Computed values

formula	method	remark	result
calcium fluoride (111)/NaTmS$_2$(0001) interface	r²SCAN+rVV10	-	ideal work of separation 0.494 J/m2; shortest interatomic distance across the interface 2.42 Å; interface dipole potential 1.00 eV
I4/m Ti5Se4(100) on Fm-3m Co2MnSi(110)	r²SCAN+rVV10	-	ideal work of separation 1.48 J/m2; shortest interatomic distance across the interface 2.19 Å; work function difference (film minus the substrate) -1.37 eV
lanthanum lutetium oxide (001)/sodium yttrium sulfide (10$\bar{1}$4) interface	r²SCAN+rVV10	-	ideal work of separation 0.844 J/m2; shortest interatomic distance across the interface 2.20 Å; interface dipole potential -0.369 eV
palladium monotelluride (10$\bar{1}$0)/Ba$_2$ZnSb$_2$(010) interface	r²SCAN+rVV10	this method failed a lab check: work of separation	ideal work of separation 0.815 J/m2
tellurium(10$\bar{1}$0)/lanthanum copper oxyselenide (100) interface	r²SCAN+rVV10	-	ideal work of separation 0.507 J/m2; shortest interatomic distance across the interface 2.70 Å; interface dipole potential 0.536 eV
silicon(110)/copper gallium sulfide (110) interface	r²SCAN+rVV10	-	ideal work of separation 2.19 J/m2; shortest interatomic distance across the interface 2.22 Å; interface dipole potential 0.302 eV
tin(100)/strontium titanate (100) interface	r²SCAN+rVV10	this method failed a lab check: work of separation	ideal work of separation 0.596 J/m2
Fm-3m Cu(111) on Cmc21 Al4CO4(110)	r²SCAN+rVV10	this method failed a lab check: work of separation	ideal work of separation 0.779 J/m2
F-43m CdTe(110) on I-42d CuAlS2(110)	r²SCAN+rVV10	-	ideal work of separation 0.290 J/m2; shortest interatomic distance across the interface 2.60 Å; interface dipole potential -0.422 eV
I41/a CaMoO4(112) on R-3m YOF(0001)	r²SCAN+rVV10	-	ideal work of separation 0.809 J/m2; shortest interatomic distance across the interface 2.13 Å; interface dipole potential 0.470 eV
tungsten carbide-type molybdenum monocarbide (10$\bar{1}$0)/silver(001) interface	r²SCAN+rVV10	-	ideal work of separation 2.41 J/m2; work of adhesion (capped at twice the metal surface energy) 2.41 J/m2; wetting angle θ 30.5 degrees; metal–substrate distance 2.04 Å
aluminum(110)/PbTi$_3$O$_7$(100) interface, lattice match 3	r²SCAN+rVV10	this method failed a lab check: work of separation	ideal work of separation 1.09 J/m2